Computed values

Task: estimate the MACE-MPA-0 (machine-learned potential) result for Ga₂CuEu (Cmcm).
Answer: volume 19.9 Å³ per atom

Q: What does r2SCAN give for Ga₃InPAs₃ (112̄0) (R3m) (8.1 Å film)?
A: The ionization potential is 5.28 eV.

Q: What does r2SCAN give for the Bi_{Sb} defect in Ga₃In₃As₅Sb (Pmm2) (1 in 4)?
A: The lattice constant a is 4.213 Å, the lattice constant b is 12.66 Å, the lattice constant c is 6.008 Å, the mean distance from the doped site to its 4 nearest neighbours is 2.757 Å and the change in volume per atom is 0.647 %.

Task: estimate the HISS result for CdBeSe₂ (100) (Pna2₁) (16.8 Å film).
Answer: electron affinity 3.42 eV

Q: What does r2SCAN give for the Co_{Ni} defect in NiNa₂O₂ (Cmc2₁) (1 in 6)?
A: The net spin moment of the cell is 3 μB and the largest spin moment on one atom is 2.510 μB.

Q: What does mBEEF give for the v_{S}× defect in sodium sulfite (Na₂SO₃) (P3̄) (36-atom cell)?
A: The net spin moment of the cell is 4 μB and the largest spin moment on one atom is 1.113 μB.

Task: estimate the PBEsol result for YCaO₂Cl (010) (C2/m) (7.9 Å film).
Answer: electron affinity 1.64 eV

Task: estimate the PBEsol result for Ta5Fe (P4/mmm) (remark: without LO-TO splitting).
Answer: top optical phonon 230 cm⁻¹